Mg2C3 (C2/m) | LDA (remark: doubtful: it includes the strain energy of another functional's geometry) | formation energy: 0.20 eV per atom [expt.: Mg2C3 (Pnnm): formation enthalpy 80 kJ/mol (298 K)]
titanium silicide (Ti₅Si) (R32) | TM | formation energy: -0.34 eV per atom
Sc₃Cu₃SiGe₂ (P-62m) | PBEsol | formation energy: -0.73 eV per atom
zirconium tantalum carbide (ZrTa₂C₂) (Immm) | PET-MAD-S 1.6 (machine-learned potential) | formation energy: -0.81 eV per atom
BaSrLa4Ca2O10 (I422) | r2SCAN | formation energy: -3.23 eV per atom
lanthanum bismuth selenide (La₃BiSe₃) (C2/m) | SevenNet-l3i5+D3(BJ) (machine-learned potential) | formation energy: -1.65 eV per atom
ordered Rb₀.₅Na₀.₂₅K₀.₂₅H (Cmmm) | PET-OMAD-S (machine-learned potential) | formation energy: -0.15 eV per atom
NaAlNH (P6₃mc) | r2SCAN | formation energy: -0.82 eV per atom